With the Bethe-Salpeter equation (on r²SCAN's bands), we obtain for monoclinic Rb3Ge2Br7 [P21/c] an Eb^BSE (lowest singlet exciton) of 0.713 eV, a singlet–triplet exchange splitting of the lowest exciton of 568.0 meV, a first bright exciton's oscillator strength in its most strongly absorbed polarisation of 6.2 per nm³, a total oscillator strength of the lowest bright exciton of 2.07 per nm³, an E(first non-dark singlet) − E(S1) of 158 meV and an energy of the first bright exciton relative to the lowest singlet exciton of 158 meV.
With the Bethe-Salpeter equation (on r²SCAN's bands), we obtain for rhombohedral Ca7Ti6Nb2O24 [R32] (gap: G0W0) an Eb^BSE (lowest singlet exciton) of 0.447 eV and a singlet–triplet exchange splitting of the lowest exciton of 49.3 meV.
Calculations on α-SeO2 with the Bethe-Salpeter equation (on r²SCAN's bands) yield an Eb^BSE (lowest singlet exciton) of 1.147 eV, an energy of the first bright exciton relative to the lowest singlet exciton of 16 meV, an E(first non-dark singlet) − E(S1) of 16 meV, a total oscillator strength of the lowest bright exciton of 3.80 per nm³, a first bright exciton's oscillator strength in its most strongly absorbed polarisation of 11.4 per nm³ and a singlet–triplet exchange splitting of the lowest exciton of 638.0 meV.
With the Bethe-Salpeter equation (on r²SCAN's bands), we obtain for tetragonal Rb2MgI2Cl2 [I4/mmm] an Eb^BSE (lowest singlet exciton) of 0.634 eV, an energy of the first bright exciton relative to the lowest singlet exciton of 0.000 meV, an E(first non-dark singlet) − E(S1) of 0.000 meV and a singlet–triplet exchange splitting of the lowest exciton of 100.5 meV.
Calculations on monoclinic Rb2BeI4 [P21/m] with the Bethe-Salpeter equation (on r²SCAN's bands) yield an Eb^BSE (lowest singlet exciton) of 0.695 eV, an energy of the first bright exciton relative to the lowest singlet exciton of 58 meV, an E(first non-dark singlet) − E(S1) of 0.000 meV, a total oscillator strength of the lowest bright exciton of 0.57 per nm³ and a first bright exciton's oscillator strength in its most strongly absorbed polarisation of 1.7 per nm³.
Calculations on orthorhombic Sr3PdO4 [Pnma] with the Bethe-Salpeter equation (on r²SCAN's bands) yield an Eb^BSE (lowest singlet exciton) of 1.695 eV, an energy of the first bright exciton relative to the lowest singlet exciton of 1352 meV, an E(first non-dark singlet) − E(S1) of 477 meV, a total oscillator strength of the lowest bright exciton of 0.23 per nm³, a first bright exciton's oscillator strength in its most strongly absorbed polarisation of 0.7 per nm³ and a singlet–triplet exchange splitting of the lowest exciton of 424.9 meV.
Calculations on triclinic (C2H6)(CH4)(HCl)2(PBrF2) [P1] (gap: G0W0) with the Bethe-Salpeter equation (on r²SCAN's bands) yield an Eb^BSE (lowest singlet exciton) of 3.025 eV, an E(first non-dark singlet) − E(S1) of 0.000 meV and a singlet–triplet exchange splitting of the lowest exciton of 1581.0 meV.
With the Bethe-Salpeter equation (on r²SCAN's bands), we obtain for tetragonal Y2Ge2O7 an Eb^BSE (lowest singlet exciton) of 0.565 eV, a singlet–triplet exchange splitting of the lowest exciton of 152.5 meV, a first bright exciton's oscillator strength in its most strongly absorbed polarisation of 2.6 per nm³, a total oscillator strength of the lowest bright exciton of 0.87 per nm³, an E(first non-dark singlet) − E(S1) of 0.000 meV and an energy of the first bright exciton relative to the lowest singlet exciton of 0.000 meV.
Calculations on tetragonal CsKNaAlH2F4 [I-4m2] with the Bethe-Salpeter equation (on r²SCAN's bands) yield an Eb^BSE (lowest singlet exciton) of 1.489 eV, an energy of the first bright exciton relative to the lowest singlet exciton of 0.000 meV, an E(first non-dark singlet) − E(S1) of 0.000 meV, a total oscillator strength of the lowest bright exciton of 4.70 per nm³, a first bright exciton's oscillator strength in its most strongly absorbed polarisation of 14.1 per nm³ and a singlet–triplet exchange splitting of the lowest exciton of 972.9 meV.
With the Bethe-Salpeter equation (on r²SCAN's bands), we obtain for orthorhombic CsCl3 [Pnma] an Eb^BSE (lowest singlet exciton) of 2.635 eV, a singlet–triplet exchange splitting of the lowest exciton of 679.6 meV, an E(first non-dark singlet) − E(S1) of 1672 meV and an energy of the first bright exciton relative to the lowest singlet exciton of 1672 meV.
Calculations on GeSO4 [Pnma] with the Bethe-Salpeter equation (on r²SCAN's bands) yield an Eb^BSE (lowest singlet exciton) of 1.036 eV, an energy of the first bright exciton relative to the lowest singlet exciton of 120 meV, an E(first non-dark singlet) − E(S1) of 120 meV, a total oscillator strength of the lowest bright exciton of 2.85 per nm³, a first bright exciton's oscillator strength in its most strongly absorbed polarisation of 8.6 per nm³ and a singlet–triplet exchange splitting of the lowest exciton of 1491.6 meV.
With the Bethe-Salpeter equation (on r²SCAN's bands), we obtain for monoclinic SiO(SeO3) [C2/m] an Eb^BSE (lowest singlet exciton) of 2.159 eV, a singlet–triplet exchange splitting of the lowest exciton of 749.1 meV, a first bright exciton's oscillator strength in its most strongly absorbed polarisation of 2.3 per nm³, a total oscillator strength of the lowest bright exciton of 0.76 per nm³, an E(first non-dark singlet) − E(S1) of 91 meV and an energy of the first bright exciton relative to the lowest singlet exciton of 91 meV.
With the Bethe-Salpeter equation (on r²SCAN's bands), we obtain for Li4Al3NbO8 [R3m] (gap: G0W0) an Eb^BSE (lowest singlet exciton) of 0.567 eV, an energy of the first bright exciton relative to the lowest singlet exciton of 0.000 meV, an E(first non-dark singlet) − E(S1) of 0.000 meV, a total oscillator strength of the lowest bright exciton of 1.02 per nm³, a first bright exciton's oscillator strength in its most strongly absorbed polarisation of 1.5 per nm³ and a singlet–triplet exchange splitting of the lowest exciton of 119.5 meV.